Crystal & Symmetry & System & Theory & Result \\
\hline
chalcopyrite MgSiAs$_{2}$ & I$\bar{4}$2d, #122 & under biaxial strain of +1.6% in the (100) plane, other dimensions fixed & r2SCAN meta-GGA & average nearest-neighbor distance 2.447 Å; smallest first-neighbour distance of arsenic 2.380 Å; first-shell As bond distance (max.) 2.646 Å \\
orthorhombic LaYO3 & Pnma & +1.2% biaxial strain in the (001) plane & HSE06 hybrid DFT & computed minimum direct band gap 6.335 eV \\
CaAuSb & P6$_{3}$mc, #186 & +2.4% [1$\bar{1}$00] uniaxial strain, lateral dimensions fixed & r2SCAN meta-GGA & average nearest-neighbor distance 2.901 Å; smallest first-neighbour distance of gold 2.752 Å; first-shell Au bond distance (max.) 3.533 Å \\
CoPtCu$_{10}$ & C2/m, #12 & - & r2SCAN+rVV10 & ΔE$_{f}$ 0.00 eV per atom \\